Calculated properties

formula & space group & case & functional & remark & result \\
\hline
Ga$_2$PtCa (001) surface & Cmcm, #63 & film thickness 13.8 Å & r2SCAN & - & mean distance to the nearest neighbour 2.626 Å; distance between the film's outermost nuclei 13.08 Å; shortest distance between two atoms 2.515 Å \\
KCNSe & P21/c & (010) surface, 7.5 Å film & HSE06 & - & calculated smallest direct gap 4.657 eV \\
CsCO3 & R-3c & neutral O vacancy, 40-atom cell & PBEsol & doubtful & net spin moment of the cell 6 μB \\
β-PbO2 & P42/mnm & (001) surface, 8.5 Å film & HSE06 & - & ionization potential 7.6 eV \\